| compound | symmetry | system | lab value | method | remark | valence band maximum below the vacuum level [eV] |
|---|---|---|---|---|---|---|
| AlGaPBr | - | nanosheet | - | rev-vdW-DF2 | - | 5.6 |
| orthorhombic YbH2(1 1 0) slab | - | 5.9 Å thick | - | DFT (r2SCAN) | 4f levels left out | 4.7 |
| CuPt-ordered Ga0.5Al0.5As(11-20) slab | - | 6.0 Å thick | - | HSE06@PBE | - | 5.5 |
| Ga2PAs | P3m1 | (11-20) surface, 7.8 Å film | - | HSE06@PBE | - | 5.7 |
| As2Se3 | - | nanosheet | - | DFT (PBE) | - | 5.2 |
| Bi2InSbTe3Se3 | - | neutral antisite Sb on the Bi sublattice (Sb_Bi) (next to 4 Se and 2 Te) in a sheet, 20 atoms/cell | - | HSE06@PBE | - | 5.7 |
| ZrPCl | P3m1, No. 156 | nanosheet, 2L | - | DFT (LDA) | doubtful | 5.3 |
| β-CdH2O2 | - | nanosheet, 4L | - | rev-vdW-DF2 | - | 4.5 |
| 2H-WSSe | - | nanosheet, layer number N = 1 | - | rev-vdW-DF2 | doubtful | 5.2 |
| ordered In0.5Ga0.5Te0.5Se0.5 | - | nanosheet | - | DFT (PBE) | doubtful | 5.3 |
| tetragonal SrHfO3(1 0 0) slab | I4/mcm, No. 140 | 8.6 Å thick | - | DFT (PBEsol) | - | 6.0 |
| 4H-SnSe2 | P63mc, No. 186 | nanosheet, 2L | - | HSE06@PBE | - | 6.3 |
| Rb2PtI6 | Fm-3m | (111) surface, 6.4 Å film | - | HSE06@PBE | - | 6.1 |
| ordered In0.5Ga0.5S | - | nanosheet | - | PW91 | doubtful | 6.5 |
| BiSbGa2Te6 | Pm, No. 6 | nanosheet, 2L | - | DFT (LDA) | doubtful | 5.0 |
| W2Se3Te | C2/m | sheet, 1 layer | - | PBE+D3(BJ) | doubtful | 4.7 |
| GaAs(1 1 0) slab | - | 16.1 Å thick | ionisation energy 5.5 eV (zinc blende, single crystal, (110) face, cleaved in UHV) | rev-vdW-DF2 | - | 5.0 |
| Pb4S3Se | R-3m | (11-20) surface, 10.5 Å film | - | DFT (PBE) | - | 4.3 |
| rock-salt NaCl | Fm-3m | (110) surface, 7.9 Å film | NaCl (Fm-3m): ionisation energy 8.54 eV (photoelectric threshold) | HSE06@PBE | - | 7.3 |
| InN(10-10) slab | - | 9.2 Å thick | - | HSEsol | - | 5.7 |
| GaAl2N3(0 1 0) slab | Imm2, No. 44 | 14.1 Å thick | - | DFT (PBEsol) | - | 5.7 |
| gray As | - | nanosheet, 2L | - | DFT (LDA) | - | 4.3 |
| AlPO4 | I-4 | (100) surface, 7.6 Å film | - | DFT (PBEsol) | - | 8.4 |
| ordered Sn0.5Ge0.5O2(1 0 0) slab | Cmmm, No. 65 | 16.3 Å thick | - | RPBE | - | 7.7 |